Computed values

glassy (Al$_2$O$_3$)$_{0.477}$(Ta$_2$O$_5$)$_{0.324}$(TiO$_2$)$_{0.198}$ was studied in r2SCAN with HSE06's shift (remark: a learned potential made the glass), where its calculated Tauc gap equals 4.51 eV and its refractive index at 633 nm equals 1.934.
amorphous Hf66Ti20Zr8Si6 oxide was studied in r2SCAN with HSE06's shift (remark: a learned potential made the glass), where its calculated Tauc gap equals 4.36 eV and its refractive index at 633 nm equals 2.128.
Within r2SCAN with HSE06's shift, glassy (HfO$_2$)$_{0.79}$(SiO$_2$)$_{0.21}$ (remark: a learned potential made the glass) is found to have a calculated Tauc gap of 5.76 eV and a refractive index at 633 nm of 1.976.
glassy (Al$_2$O$_3$)$_{0.493}$(HfO$_2$)$_{0.313}$(TiO$_2$)$_{0.194}$ was studied in r2SCAN with HSE06's shift (remark: a learned potential made the glass), where its calculated Tauc gap equals 4.58 eV and its refractive index at 633 nm equals 1.887.
Within r2SCAN with HSE06's shift, amorphous Ge10Sb9Te76S5 (remark: a learned potential made the glass; this method failed a lab check: Tauc gap, between like materials) is found to have a calculated Tauc gap of 0.531 eV.
Within r2SCAN with HSE06's shift, amorphous Ta36Nb33Al31 oxide (remark: a learned potential made the glass) is found to have a calculated Tauc gap of 4.57 eV and a refractive index at 633 nm of 1.984.
glassy (SiO$_2$)$_{0.59}$(BaO)$_{0.28}$(MgO)$_{0.13}$ was studied in r2SCAN with HSE06's shift (remark: a learned potential made the glass), where its calculated Tauc gap equals 6.20 eV and its refractive index at 633 nm equals 1.618.
glassy (In$_2$O$_3$)$_{0.235}$(SnO$_2$)$_{0.42}$(WO$_3$)$_{0.222}$(SiO$_2$)$_{0.123}$ was studied in r2SCAN with HSE06's shift (remark: a learned potential made the glass), where its calculated Tauc gap equals 3.43 eV and its refractive index at 633 nm equals 2.008.